First-principles data

Within HISS, SrCaZnTe3 (Cmcm) is found to have an average electron effective mass of 0.33 m0.

In2Al2SSe3 (Cm) was studied in r²SCAN+D3(BJ) (remark: doubtful), where its average electron effective mass equals 0.48 m0.